First-principles data

amorphous SiO2 with 4.1 OH per nm², reacted acetone (inserted into a surface Si-O bond), coverage 0.69 per nm² by r2SCAN on r2SCAN+rVV10 geometries (remark: one small patch, and a learned potential made the glass; the surface is metastable, as it has a lower form; other products may be lower) -> ΔVL on adsorption with respect to the adsorbate-free substrate -0.44 eV